formula	symmetry	method	calculated energy band gap [eV]
γ-tricalcium phosphate	-	evGW0	9.3
EuIn11Ge6Te35I	P1	HSE06	1.3